First-principles data

At the MACE-MPA-0+D3(BJ) (machine-learned potential) level, Ge5SiN8 in No. 82 shows an elastic constant C44 of 134.5 GPa.
At the PET-MAD-S 1.6 (machine-learned potential) level, SnGe7Si4 in P3m1 shows an elastic constant C44 of 34.71 GPa.
According to PET-OMat-S (machine-learned potential), Fe2CoNi in No. 160 has a formation energy of 0.05 eV per atom.
According to r2SCAN+rVV10, 1T-PtSe2 in No. 164 (lattice fixed to that of PtS2) has a mean distance to the nearest neighbour of 2.472 Å and a mean distance from the Se site to its 3 nearest neighbours of 2.472 Å.
At the r²SCAN level, NbTi3O8 in No. 65 shows a calculated band gap of 0.00 eV.
According to GGA-PBEsol, Sc2PCl3 in No. 123 has a volume of 21.9 Å³ per atom.
At the revPBE level, skutterudite NiSb3 shows a density of states within about 0.4 eV of the Fermi level of 0.520 states/eV per atom.
At the WC level, VNbO4 in No. 115 shows a calculated band gap of 0.00 eV.
At the GGA-PBEsol level, HfO2 in Pca21 (+1.2% biaxial strain in the (001) plane) shows a lattice constant a of 5.267 Å, a lattice constant b of 5.058 Å, a lattice constant c of 4.984 Å, a density of 10.53 g/cm³, a mean distance to the nearest neighbour of 2.063 Å and a shortest distance from Hf to its first shell of neighbours of 2.037 Å. Experimentally, unstrained HfO2 (phase not stated) has a density of 10.01 g/cm³.
According to GGA-PBE, W2MnC2 in No. 127 has a net magnetic moment of 0.35 μB per atom.
At the GGA-PBEsol level, FeNiB2 in No. 119 shows a net magnetic moment of 0.22 μB per atom.
According to MACE-MPA-0 (machine-learned potential), HfN in No. 194 (uniaxial strain ε = +1.2% along [0001]) (remark: without LO-TO splitting) has a highest zone-center phonon frequency of 558 cm⁻¹.
At the GGA-PBE level, RbKNb2O6 in No. 123 (uniaxial strain ε = +1.6% along [001]) shows a mean electron effective mass of 0.37 electron masses.
According to GGA-PBEsol, NbFeCoSi in No. 216 (uniaxial strain ε = -3% along [110]) has a net magnetic moment of 0.49 μB per atom.
At the HSE06@PBE level, a nanosheet of MgI2 (+1.6% in-plane uniaxial strain perpendicular to the shortest lattice vector, other dimensions fixed) shows an electron affinity of 2.40 eV.
According to PBE+D3(BJ), Hf2Zr2S3Se5 in P3m1 has a lattice constant a of 3.684 Å, a lattice constant c of 23.78 Å, a density of 6.121 g/cm³, a mean distance to the nearest neighbour of 2.611 Å, a shortest distance from S to its first shell of neighbours of 2.540 Å and a longest distance from S to its first shell of neighbours of 2.551 Å.
At the rev-vdW-DF2 level, Ge2SbScO5 in No. 156 shows a density of 4.900 g/cm³, a mean distance to the nearest neighbour of 2.040 Å, a lattice constant a of 3.259 Å, a lattice constant c of 14.44 Å and a mean distance from the Sc site to its 3 nearest neighbours of 2.041 Å.
According to GGA-PBE, In2ZrN2S2 in No. 187 has a volume of 18.2 Å³ per atom.
At the r²SCAN level, TaNbMo2Co8 in P3m1 (remark: doubtful) shows a volume of 12.6 Å³ per atom.
According to GGA-PBEsol, CuZr in Pm-3m (+1% uniaxial strain along [110]) has a volume of 16.8 Å³ per atom.
According to GLLB-SC, 3C-SiC in F-43m (+2% uniaxial strain along [110]) has a mean electron effective mass of 0.31 electron masses. When unstrained SiC (zincblende, F-43m) is measured, the electron mass is 0.31 m_e.
According to GGA-PBE, Ti3PtSi4 in No. 6 has a volume of 15.1 Å³ per atom.
At the PBE+D3(BJ) level, VW2NbS8 in P3m1 (+2.25% biaxial strain in the (0001) plane, other dimensions held) shows a calculated band gap of 0.00 eV.
At the LDA level, ZrO2 in No. 29 shows a static dielectric constant of 24.1. In experiments on ZrO2 (phase not stated), the static permittivity is 25 (gate dielectric).
According to PBE+D3(BJ), NbReS4 in No. 187 has a volume of 17.7 Å³ per atom.
At the LDA level, a nanosheet of GeSb2Te4 (remark: doubtful) shows an electron affinity of 4.36 eV.
According to r²SCAN, Zn3CdS2SeTe in No. 8 (+1.5% biaxial strain parallel to (001)) has a volume of 24.3 Å³ per atom.
At the rev-vdW-DF2 level, GeO in No. 36 (under an applied pressure of 4 GPa) shows a longest distance from O to its first shell of neighbours of 2.004 Å and a change in volume of -10.19 %.
According to GGA-PBE, VIr4B2P in No. 140 has a largest spin moment on one atom of 0.900 μB.
At the GGA-PBEsol level, HfZrN2 in Pmmn shows a lattice constant a of 3.143 Å, a lattice constant b of 5.417 Å, a lattice constant c of 5.446 Å, a density of 10.66 g/cm³ and a mean distance to the nearest neighbour of 2.255 Å.
According to WC, TiGe in P63/mmc (started as NiAs type) (remark: doubtful) has a density of states within about 0.2 eV of the Fermi level of 0.464 states/eV per atom.
According to GGA-PBE, a nanosheet of Bi2Sb2SeS2Te3 has a hole mass (harmonic mean over directions) of 0.295 m_e.